| Formula | Symmetry | Case | Functional | Electronic DOS in a window of about ±0.4 eV centered on the Fermi energy [states/eV per atom] |
|---|---|---|---|---|
| TaMo3Se6Te2 | P1 | Br substituting for Te (next to 1 Mo and 2 Ta), 1 in 4 | MGGAC | 0.218 |